| Crystal | Functional | Result |
|---|---|---|
| SrSnO$_{3}$/CaZrO$_{3}$ heterostructure on CaZrO$_{3}$(001) | a dielectric-dependent hybrid + SOC | hole barrier from SrSnO$_{3}$ into CaZrO$_{3}$ -0.231 eV; calculated band gap E$_{g}$ of SrSnO$_{3}$ 4.443 eV; calculated band gap E$_{g}$ of CaZrO$_{3}$ 6.155 eV |
| InAs0.625P0.375/Hg0.0625Cd0.9375S0.3125Se0.6875 on InAs(110) | HSE06 + SOC | hole barrier from InAs$_{0.625}$P$_{0.375}$ into Hg$_{0.0625}$Cd$_{0.9375}$S$_{0.3125}$Se$_{0.6875}$ 0.745 eV; calculated band gap E$_{g}$ of InAs$_{0.625}$P$_{0.375}$ 0.510 eV; calculated band gap E$_{g}$ of Hg$_{0.0625}$Cd$_{0.9375}$S$_{0.3125}$Se$_{0.6875}$ 1.375 eV |